Formula, Space group, System, Functional, Remark, Vacuum work function [eV]
NiAl2, "Immm, #71", "(100) surface, t_film = 4.7 Å", vdW-DF-cx, -, 4.28
Y3Ge2, "P4/mbm, #127", "(101) surface, t_film = 7.3 Å", AM05, -, 2.54
Hf3PtS8, -, "neutral hafnium monovacancy (V_Hf) (site 1 of 2) in a sheet, 36-atom supercell", r2SCAN+D3(BJ), -, 6.55
Ti2Se, "C2/m, #12", "(100) surface, t_film = 13.7 Å", r2SCAN meta-GGA, -, 4.14
LaPtGe2, "Cmcm, #63", "(001) surface, t_film = 8.8 Å", DFT (PBEsol), -, 3.93
Ti4RhAg, P4/mmm, "(110) surface, 8.5 Å film", HSE06 hybrid DFT, -, 4.02
germanium monoxide, -, "phosphorus substituting for oxygen (P_O) in a sheet, 1 out of 16", r2SCAN meta-GGA, doubtful, 5.25
MgPd8, "I4/mmm, #139", "(100) surface, t_film = 16.5 Å", r2SCAN meta-GGA, -, 4.64
LaAu3As2, "P-1, #2", "(100) surface, t_film = 8.4 Å", HSE06 hybrid DFT, -, 3.67
Zr2Zn3, Cmcm, "(001) surface, 8.4 Å film", DFT (PBEsol), -, 4.24
FeNi2, P-62m, "(10-10) surface, 5.9 Å film", HSE12, "doubtful: the cells may be in different spin or electronic states, so their differences needn't come from the stated change", 4.51
BaIn4Sb2, "C2/m, #12", "(010) surface, t_film = 5.1 Å", DFT (PBEsol), -, 3.81
HfTi4N4, I4/m, "(001) surface, 8.4 Å film", r2SCAN+SOC, -, 2.77
Co3Zn2Ge2, "R-3m, #166", "(0001) surface, t_film = 19.3 Å", HSE06 hybrid DFT, -, 3.97
CaZr4Zn5, "P4/mmm, #123", "(110) surface, t_film = 9.5 Å", DFT (PBEsol), -, 3.93
orthorhombic UB2C, -, "(001) surface, t_film = 12.2 Å", r2SCAN meta-GGA, -, 4.45